WC run on NaNS2 (#44) finished: mean electron effective mass = 1.69 electron masses
DFT (PBEsol) run on ScLuTa2O8 (P2), +3% uniaxial strain along [001], other dimensions held finished: hole mass (harmonic mean over directions) = 2.401 m_e
DFT (PBE) run on Cr2HF (#115), under 6 GPa pressure (remark: not the ground state) finished: volume = 9.5 Å³ per atom
vdW-DF-cx run on WVAs2Cl2 (P-6m2), at 2 GPa finished: computed band gap = 0.00 eV